First-principles data

Compound; Symmetry; Case; Method; Result
FeNbSe4; -; 2D form; DFT (PBE); "DOS within ~0.2 eV of EF 0.278 states/eV per atom; average two-dimensional elastic modulus E2D 70.81 N/m"
Al2B2N3Sb; P3m1; at 15 GPa; r2SCAN meta-GGA; DOS within ~0.2 eV of EF 0.147 states/eV per atom
MnSnSe3; R3, No. 146; uniaxial [0001] strain of -2%; WC; "DOS within ~0.2 eV of EF 0.417 states/eV per atom; electron spin polarization in an energy window around EF 15.78 %; max. atomic spin moment ms 4.008 μ_B"
TiSSe; -; 2D form; DFT (PBE); DOS within ~0.2 eV of EF 0.260 states/eV per atom